DFT results

Crystal	Space group	Case	Method	Remark	Result
trigonal Mo2Al(10-11) surface	P-3m1, trigonal	thickness t = 11.0 Å	DFT-PBEsol	-	surface formation energy 2.61 J m-2
rhombohedral Ag6InAl(11-20) surface	R-3, rhombohedral	thickness t = 7.6 Å	r²SCAN+SOC	-	surface formation energy 0.88 J m-2
monoclinic Si2S3Se	Cm, monoclinic	-	TASK	-	theoretical largest spacing between adjacent energy levels near the Fermi level 3.940 eV; theoretical E_gap (HOMO-LUMO) 3.940 eV
trigonal Bi4Sb2Se3Te6	P3m1, trigonal	neutral selenium-on-tellurium antisite defect (site 3 of 6), 60-site supercell	HISS	-	theoretical largest spacing between adjacent energy levels near the Fermi level 0.693 eV; theoretical E_gap (HOMO-LUMO) 0.693 eV
Ag2SiSe3	Cmc21	-	DFT-PBEsol	-	bulk modulus K 54 GPa
tetragonal TiNb2Si2	P4/mbm, tetragonal	indium substituting for silicon, 1 out of 12	DFT-r2SCAN	-	density of electronic states g(E) within roughly 0.4 eV on either side of the Fermi level 0.325 states/eV per atom
tetragonal Nb3Ag2	I4/mmm, tetragonal	-	DFT-PBEsol	-	C33 233.4 GPa; C44 65.69 GPa; polycrystalline Poisson's ratio ν (Hill average) 0.328; polycrystalline longitudinal elastic wave velocity vl 5.096 km s⁻¹; vt (polycrystal) 2.577 km s⁻¹; Debye temperature from elastic constants 333.1 K
trigonal K2MgCoH6	P-3, trigonal	neutral interstitial hydrogen, 30-site supercell, all Δμ = 0 relative to the elemental phases	DFT-HSE06	doubtful: it includes the strain energy of another functional's geometry	defect formation enthalpy ΔHf -0.63 eV
trigonal YbCdGe	P31m, trigonal	-	OFR2	-	density of electronic states g(E) within roughly 0.4 eV on either side of the Fermi level 0.129 states/eV per atom
orthorhombic YZn4Ga2(110) surface	Cmmm, orthorhombic	thickness t = 11.6 Å	DFT-r2SCAN	-	surface formation energy 1.21 J m-2
CrCo7	Fm-3m	neutral Co vacancy (next to 12 Co), 32-atom cell	DFT-PBEsol	doubtful	density of electronic states g(E) within roughly 0.4 eV on either side of the Fermi level 1.277 states/eV per atom; near-EF spin polarization -46.91 %; total magnetic moment per cell 30.17 μB; maximum local spin moment 1.799 μB
rhombohedral Cd3ZnSe2Te2	R3m, rhombohedral	neutral missing cadmium atom (next to 3 Se and 1 Te), 32-site supercell, all Δμ = 0 relative to the elemental phases	mBEEF	doubtful: it includes the strain energy of another functional's geometry	defect formation enthalpy ΔHf 3.39 eV